DFT results

crystal, space group, theory, result
Cs₂FeO₄ (cesium ferrate(VI)), Pnma, r2SCAN+U, mean electron effective mass 6.50 m_e
MnNi₄Ga₃, R-3m, r²SCAN, mean Bader charge (Mn) 0.68 e; mean Bader charge (Ni) -0.39 e; mean Bader charge (Ga) 0.29 e
Remeika phase Sm₃Rh₄Sn₁₃, -, r²SCAN, bulk modulus 93 GPa
AgVF₅, C2/c, r2SCAN+U, hole mass (at 3° from [101]) 2.0 m_e; hole mass (at 2° from [10−1]) 2.4 m_e
C₁₀H₈Cl₂N₂S₂Si, P-1, r²SCAN, r2SCAN gap without the coupling 2.74 eV
ErPdPb, P-62m, r²SCAN, absorption of a small sphere in water (400 to 700 nm) 15 μm²/μm³; absorption of a small sphere in water (700 to 1350 nm) 3.2 μm²/μm³
YNbCo2Sb2, Pmn21, r²SCAN, field gradient Vzz (Y) -2.19 ×10²¹ V/m²; field gradient's asymmetry (Y) 0.04; field gradient Vzz (Nb) 1.46 ×10²¹ V/m²; field gradient's asymmetry (Nb) 0.30; quadrupole coupling size (Nb) 11.3 MHz; highest NQR line (Nb) 1.87 MHz
Rb₃In₂Bi₃, Cmcm, r2SCAN+rVV10, "electrons per atom (filled shells, Rb 4p) 6.0; band centre from the Fermi level (filled shells, Rb 4p) -12.40 eV; electrons per atom (filled shells, In 5s) 1.3; band centre from the Fermi level (filled shells, In 5s) -5.46 eV; electrons per atom (filled shells, In 5p) 1.9; electrons per atom (filled shells, Bi 6s) 1.7"
La₂RhCu₃As₄, P-4m2, r²SCAN, volume 18.4 Å³/atom
Hf₃Fe₄Ge₄, Immm, r2SCAN+SOC, "orbital moments (spins along b, Fe) 0.092 μB; orbital moments (spins along a, Fe) 0.081 μB"
Sr2Ca3Ag2, C2/m, r²SCAN, mean Bader charge (Sr) 1.11 e; mean Bader charge (Ca) 0.82 e; mean Bader charge (Ag) -2.34 e
Ta₂Fe, I4/mmm, r²SCAN, permittivity at 633 nm (ε1) -0.26; permittivity at 633 nm (ε2) 32
Pd₅Ge, C2/m, r²SCAN, mean interband ε2 from 800 to 2500 nm 53
Y2Fe5Ni3B2, P6mm, r²SCAN, field gradient Vzz (Ni) 2.81 ×10²¹ V/m²; field gradient's asymmetry (Ni) 0.01; quadrupole coupling size (Ni) 11.0 MHz; highest NQR line (Ni) 5.51 MHz; field gradient Vzz (B) -0.27 ×10²¹ V/m²; field gradient's asymmetry (B) 0.00
Eu₂(SO₄)₃, R-3c, r²SCAN, electron mass (in the ab plane) 15 m_e; electron mass (along c) 21 m_e
LaPtAl₄Ge₂, R-3m, r²SCAN, permittivity at 633 nm (ε1) 7.1; permittivity at 633 nm (ε2) 25
testibiopalladite (PdSbTe), -, r²SCAN, colour CIELAB (L*) 77; colour CIELAB (a*) 2; colour CIELAB (b*) -7; colour CIELAB (C*) 7
Cs₄TlF₅, I4, r²SCAN, electron mass (in the ab plane) 1.7 m_e; electron mass (along c) 2.1 m_e
ZrRh, Pnma, r²SCAN, states at the Fermi level per eV per atom of its element (Zr 4d) 0.49; states at the Fermi level per eV per atom of its element (Rh 4d) 0.15
Hf₃Ni₈Ga, R3m, r²SCAN, mean Bader basin volume (Hf) 13.3 Å³; mean Bader basin volume (Ni) 12.8 Å³; mean Bader basin volume (Ga) 14.6 Å³
K2Sc2ZrS6, C2/m, HSE06, calculated least direct gap 3.08 eV; calculated band gap with spin-orbit coupling 2.42 eV
Ca₃LaTl₄, R-3m, r²SCAN, permittivity at 633 nm (ε1) -9.1; permittivity at 633 nm (ε2) 14
SnO₂ (stannic oxide), Pnma, r²SCAN, mean Bader basin volume (Sn) 10.3 Å³; mean Bader basin volume (O) 15.0 Å³
Ir11Zn6B6, Pmmm, r²SCAN, states at the Fermi level 0.18 per eV per atom